formula	symmetry	case	method	result
V3Mo5	P4/mmm	-	r2SCAN	near-Fermi-level density of states (DOS, window half-width ≈ 0.2 eV) 0.549 states/eV per atom
orthorhombic cesium arsenide CsAs	Cmcm	-	HSE06	near-Fermi-level density of states (DOS, window half-width ≈ 0.2 eV) 0.370 states/eV per atom
tetragonal scandium zirconium titanium phosphide ScZrTi2P2	I4mm	-	HSE06	near-Fermi-level density of states (DOS, window half-width ≈ 0.2 eV) 0.478 states/eV per atom
cubic magnesium hafnium oxide MgHf3O4	Pm-3m	in the MgHf3N4 lattice	PBEsol	near-Fermi-level density of states (DOS, window half-width ≈ 0.2 eV) 0.521 states/eV per atom
tetragonal barium tantalum oxide Ba2TaO4	I4/mmm	P = 2 GPa	r2SCAN	near-Fermi-level density of states (DOS, window half-width ≈ 0.2 eV) 0.297 states/eV per atom
tetragonal TaAgCo2 intermetallic	P4/mmm	in the TaAgAl2 lattice	rSCAN	near-Fermi-level density of states (DOS, window half-width ≈ 0.2 eV) 0.916 states/eV per atom; mean Fermi velocity ⟨vF⟩ 3.942 10⁵ m/s
PtGe	C2/m	at 2 GPa	r2SCAN	near-Fermi-level density of states (DOS, window half-width ≈ 0.2 eV) 0.392 states/eV per atom
orthorhombic Si3C	Imm2	(001) plane strained biaxially by -1.5%	LDA	near-Fermi-level density of states (DOS, window half-width ≈ 0.2 eV) 0.182 states/eV per atom; strain energy per atom 4.236 meV per atom; direction-averaged in-plane stress σip (positive for tension) -3.120 GPa
MnFeO2	P4/mmm	-	rVV10+SOC	near-Fermi-level density of states (DOS, window half-width ≈ 0.2 eV) 0.701 states/eV per atom; maximum local spin moment 3.288 μB; magnitude of the largest atomic orbital magnetic moment 0.033 μB
rhombohedral Hf2V3Co intermetallic	R-3m	uniaxially strained by +1% along [11-20]	r2SCAN	near-Fermi-level density of states (DOS, window half-width ≈ 0.2 eV) 0.633 states/eV per atom; strain energy per atom 0.785 meV per atom; stress along the uniaxial loading direction (positive for tension) 1.642 GPa
tetragonal ditungsten carbide (W2C)	I4/mcm	-	HSE12s	near-Fermi-level density of states (DOS, window half-width ≈ 0.2 eV) 0.363 states/eV per atom
MnRh2Ti	Fm-3m	on the lattice of MnRh2Ga	optB86b-vdW	near-Fermi-level density of states (DOS, window half-width ≈ 0.2 eV) 0.361 states/eV per atom; spin polarization near EF -19.14 %; maximum local spin moment 3.627 μB
RuCuNiAl3	P3m1	-	optPBE-vdW	near-Fermi-level density of states (DOS, window half-width ≈ 0.2 eV) 0.525 states/eV per atom
CuPdIn	C2/m	on the lattice of PtPdIn	AM05	near-Fermi-level density of states (DOS, window half-width ≈ 0.2 eV) 0.401 states/eV per atom
orthorhombic PtCu2Al intermetallic	Pmm2	-	PBEsol	near-Fermi-level density of states (DOS, window half-width ≈ 0.2 eV) 0.335 states/eV per atom; mean Fermi velocity ⟨vF⟩ 7.104 10⁵ m/s; G_Hill 63.76 GPa; Young's modulus (Voigt–Reuss–Hill average) 171.0 GPa; direction-averaged Drude plasma frequency 6.452 eV; directionally averaged resistivity–mean free path product 9.758 10⁻¹⁶ Ω m²
tetragonal CaLaPd intermetallic	I4mm	-	WC	near-Fermi-level density of states (DOS, window half-width ≈ 0.2 eV) 1.186 states/eV per atom; mean Fermi velocity ⟨vF⟩ 2.804 10⁵ m/s
cubic MgTiZnPt intermetallic	F-43m	-	OFR2	near-Fermi-level density of states (DOS, window half-width ≈ 0.2 eV) 0.486 states/eV per atom; mean Fermi velocity ⟨vF⟩ 3.027 10⁵ m/s
SrAgZnGa2	I-4m2	-	r²SCAN+SOC	near-Fermi-level density of states (DOS, window half-width ≈ 0.2 eV) 0.424 states/eV per atom
monoclinic YScAg4 intermetallic	C2/m	(010) plane strained biaxially by +1%	LDA	near-Fermi-level density of states (DOS, window half-width ≈ 0.2 eV) 0.404 states/eV per atom; strain energy per atom 1.390 meV per atom; direction-averaged in-plane stress σip (positive for tension) 1.160 GPa
trigonal AgCu2Al3 intermetallic	P-3m1	-	r2SCAN	near-Fermi-level density of states (DOS, window half-width ≈ 0.2 eV) 0.321 states/eV per atom; direction-averaged Drude plasma frequency 6.749 eV; ωp (basal plane) 6.701 eV; unscreened plasma frequency along c 6.844 eV; directionally averaged resistivity–mean free path product 10.21 10⁻¹⁶ Ω m²; bulk resistivity × MFP, basal plane 10.35 10⁻¹⁶ Ω m²
rhombohedral Zr2Ir3Cd2 intermetallic	R-3m	uniaxially strained by -1.2% along [1-100]	HSEsol	near-Fermi-level density of states (DOS, window half-width ≈ 0.2 eV) 0.394 states/eV per atom; strain energy per atom 1.530 meV per atom; stress along the uniaxial loading direction (positive for tension) -2.214 GPa
trigonal Ga2AlAsN2	P3m1	-	r2SCAN	near-Fermi-level density of states (DOS, window half-width ≈ 0.2 eV) 0.112 states/eV per atom
rhombohedral TiCoGe2Si2	R3m	-	AM05	near-Fermi-level density of states (DOS, window half-width ≈ 0.2 eV) 0.353 states/eV per atom
tetragonal TiTaAl6 intermetallic	P4/mmm	-	r2SCAN	near-Fermi-level density of states (DOS, window half-width ≈ 0.2 eV) 0.258 states/eV per atom